First-principles data

We ran ωB97X-D3(BJ) on the gas-phase reaction Al(CH3CH(CH3)O)(CH3)2 + Si(O)(OSiH3)3 → Al(CH3CH(CH3)O)(CH2)(CH3) + Si(OH)(OSiH3)3 (second reactant: a molecular model of a non-bridging oxygen, which is an Si-O radical; surface modeled: silica) and found that its C-H distance (reacting bond in the first reactant) is 1.10 Å, its C-H Mayer bond order (reacting bond in the first reactant) is 0.93, its Hirshfeld charge on the Al in the first reactant is 0.61 e and its Hirshfeld charge on the C at the reaction site in the first reactant is -0.31 e. We ran ωB97X-D3(BJ) on the gas-phase abstraction Ru(dmbd)(CO)3 + NH2 → Ru(CH3C(CH2)C(CH2)CH2)(CO)3 + NH3 (dmbd: 2,3-dimethylbutadiene) and found that its C-H distance (reacting bond in the first reactant) is 1.10 Å, its C-H Mayer bond order (reacting bond in the first reactant) is 0.96, its Hirshfeld charge on the Ru in the first reactant is 0.29 e and its Hirshfeld charge on the C at the reaction site in the first reactant is -0.11 e. We ran ωB97X-D3(BJ) on the gas-phase abstraction In(CH3)3 + Cl → In(CH2)(CH3)2 + HCl and found that its C-H distance (reacting bond in the first reactant) is 1.10 Å, its C-H Mayer bond order (reacting bond in the first reactant) is 0.95, its Hirshfeld charge on the In in the first reactant is 0.60 e and its Hirshfeld charge on the C at the reaction site in the first reactant is -0.31 e. We ran ωB97X-D3(BJ) on the transition state of the gas-phase abstraction Ru(EtCp)2 + OH → Ru(cyclo[C(CHCH3)CHCHCHCH])(EtCp) + H2O (reaction path with 2S+1 = 2) and found that its C-H distance (breaking bond) is 1.18 Å, its C-H Mayer bond order (breaking bond) is 0.74, its O-H distance (forming bond) is 1.41 Å and its O-H Mayer bond order (forming bond) is 0.29.